Calculated properties

compound & theory & remark & upper limit to log10 of the reaction efficiency k/k$_{coll}$ at 100 °C (high-pressure limit) & upper limit to log10 of the reaction efficiency k/k$_{coll}$ at 200 °C (high-pressure limit) & upper limit to log10 of the reaction efficiency k/k$_{coll}$ at 300 °C (high-pressure limit) & upper limit to log10 of the reaction efficiency k/k$_{coll}$ at 400 °C (high-pressure limit) \\
\hline
gas-phase proton-transfer reaction Sc(OH)Br$_2$ + H$_2$O → Sc(OH)$_2$Br + HBr & collision-limit rate theory on ωB97M-V//ωB97X-D3(BJ) & this method missed its lab check on rates; no saddle was found, and the real rate may be far lower; the pair may be trapped as a complex & -4.7 & -3.7 & -3.0 & -2.5 \\
gas-phase abstraction reaction Al(CH$_3$CH(CH$_3$)O)(CH$_3$)$_2$ + Br → Al(CH$_3$C(CH$_3$)O)(CH$_3$)$_2$ + HBr & collision-limit rate theory on ωB97M-V//ωB97X-D3(BJ) & no saddle was found, and the real rate may be far lower; the pair may be trapped as a complex & -2.3 & -1.4 & -0.9 & -0.6 \\